Computed values

Calculations on a neutral P vacancy defect (site 2 of 3) in ordered Ga0.5Al0.5P0.5As0.5 in Pmm2 (24-atom cell) with GGA-PBEsol yield a calculated HOMO-LUMO gap of 0.000 eV.
Calculations on a neutral Bi antisite on the Te site (site 3 of 4) in BiSb3S2Te4 in Cm (30-atom cell, from the pure elements) with PBE+D3(BJ) yield a defect formation energy of 1.1 eV.
Calculations on ordered InTe0.5Se0.5 in R3m with PBE+D3(BJ) (remark: doubtful: the gap is so narrow that the bands may be crossed or inverted) yield a calculated smallest direct gap of 0.105 eV.
With GGA-PBEsol, we obtain for BaSrZr2O6 in I-42m (remark: without LO-TO splitting) a maximum zone-center phonon frequency (no LO-TO splitting) of 786 cm⁻¹.
With GGA-PBE, we obtain for In2AlPAs2 in Cm a minimum nearest-neighbour distance of 2.377 Å.
Calculations on Mg substituting for Al (site 1 of 2) in InGaAl2N4 in Cm (25% Mg) with GGA-PBE (remark: doubtful: the moment doesn't fit the electron count, so bands are partly filled on this k-mesh) yield a total spin magnetic moment of the cell of 0.860 μ_B and a maximum site-projected spin moment of 0.228 μ_B.
With r²SCAN, we obtain for a Bi-for-Sn substitution in ordered Sn0.5Si0.5O2 in Cmmm (1 in 4) (remark: doubtful) a total spin magnetic moment of the cell of 0.496 μ_B and a maximum site-projected spin moment of 0.091 μ_B.
With GGA-PBE, we obtain for NiPt2Fe (110) in P4/mmm (7.7 Å film) a net magnetic moment μ of 1.1 μB/atom.
With GGA-PBEsol, we obtain for In2Al3BN6 in P1 a longitudinal wave speed cL in a polycrystal of 8.142 km/s, a transverse acoustic velocity vT in polycrystalline form of 4.588 km/s and a Debye temperature derived from elastic moduli of 685.7 K.
With GGA-PBEsol, we obtain for Hf4SnZrO12 in I222 a ΔEf of -2.8 eV atom⁻¹.
With GGA-PBEsol, we obtain for ordered In0.6Ga0.4P0.6As0.4 (11-20) in R3m (8.2 Å film) a calculated smallest direct gap of 1.232 eV.
Calculations on an As-for-O substitution (site 2 of 2) in silicon(IV) oxide in P6322 (1 in 24) with r²SCAN yield a calculated largest gap near EF of 2.817 eV and a calculated HOMO-LUMO gap of 0.000 eV. When undoped SiO2 (amorphous, fused silica) is measured, the band gap is 9.0 eV (298 K).